Simulation summary

| formula | symmetry | functional | result | lab value |
|---|---|---|---|---|
| tetragonal Zr$_{2}$TiPd$_{4}$Sb$_{4}$ | I$\bar{4}$2m | DFT-r2SCAN | ab-plane effective electron mass 0.90 m_0; effective mass of electrons along the crystallographic c axis 0.79 m_0 | - |
| Ni3AsS | Pmc21 | DFT-r2SCAN | Ni 3d PDOS per atom integrated over occupied states 8.8; E$_{F}$-referenced center of mass of the occupied Ni 3d partial DOS -2.30 eV; As 4s PDOS per atom integrated over occupied states 1.7; E$_{F}$-referenced center of mass of the occupied As 4s partial DOS -12.43 eV; As 4p PDOS per atom integrated over occupied states 3.7; E$_{F}$-referenced center of mass of the occupied As 4p partial DOS -5.00 eV | - |
| orthorhombic SrGdAgTe$_{2}$Se | Cmcm | r2SCAN+rVV10 | total magnetic moment per atom 0.00 μ_B/atom | - |
| tetragonal strontium disulfide (SrS$_{2}$) | I4/mcm | r2SCAN shifted to the HSE06 gap | refractive index in the long-wavelength limit 2.23; high-frequency dielectric constant 4.99; refractive index at 589 nm 2.33; Δn(λ → ∞) 0.246; birefringence Δn at 589 nm 0.283; photon energy hν at the 1 per micron onset of direct absorption 3.14 eV | - |
| tetragonal Ba$_{2}$CuAmO$_{6}$ | I4/m | r2SCAN+U | Cu–O nearest-neighbor distance 1.96 angstrom; Am–O nearest-neighbor distance 1.98 angstrom; Ba–O nearest-neighbor distance 2.89 angstrom | - |
| La3CoAl | C2/m | DFT-r2SCAN | average Bader volume per La atom 27.7 Å³; average Bader volume per Co atom 22.5 Å³; average Bader volume per Al atom 32.2 Å³ | - |
| Ba4UTi3O12 | I4/mmm | r2SCAN+U | enthalpy of formation -3.39 eV per atom | - |
| tetragonal SrMgIrZn$_{2}$ | P4/mmm | DFT-r2SCAN | imaginary part of the dielectric constant due to interband transitions at 0.5 eV 1.7; imaginary part of the dielectric constant due to interband transitions at 0.75 eV 1.3; imaginary part of the dielectric constant due to interband transitions at 1 eV 2.4; imaginary part of the dielectric constant due to interband transitions at 1.25 eV 5.7; imaginary part of the dielectric constant due to interband transitions at 1.5 eV 4.0; imaginary part of the dielectric constant due to interband transitions at 2 eV 6.3 | - |
| orthorhombic Cd(IO$_{3}$)F | P2$_{1}$2$_{1}$2$_{1}$ | DFT-r2SCAN | average Bader charge of Cd 1.46 e; average Bader charge of I 2.75 e; average Bader charge of O -1.14 e; average Bader charge of F -0.78 e | - |
| tetragonal BaAgIn$_{2}$Sn | I4mm | DFT-r2SCAN | average Bader volume per Ba atom 28.9 Å³; average Bader volume per Ag atom 25.7 Å³; average Bader volume per In atom 27.0 Å³; average Bader volume per Sn atom 33.8 Å³ | - |
| monoclinic La$_{6}$CoPd$_{2}$ | P2$_{1}$/c | DFT-r2SCAN | second-order elastic constant C$_{46}$ 0.0 GPa | - |
| α-yttrium disilicate | P$\bar{1}$ | DFT-r2SCAN | linear pressure coefficient of E$_{g}$ 29.5 meV/GPa; computed volume deformation potential of the band gap a$_{V}$ -3.98 eV; computed volume deformation potential of the minimum direct band gap -4.45 eV; modulus of hydrostatic compression 135 GPa | Y2Si2O7 (γ, P21/c): bulk modulus = 112 GPa (ceramic) |